DFT results

## monoclinic zirconia [P21/c], N_{O}–Sr_{Zr} center, charge +2, spin 1/2, on the O site with 3 Zr at a mean 2.09 Å, about C1 symmetry, nucleus: Zr with 7 O at 2.01 to 2.35 Å, 3.15 Å from the atom with the most spin
hybrid DFT (HSE06) results
remark: the isotropic part lacks core polarization
axial hyperfine parameter b of ⁹¹Zr (defined by A∥ = a + 2b): -2.21 MHz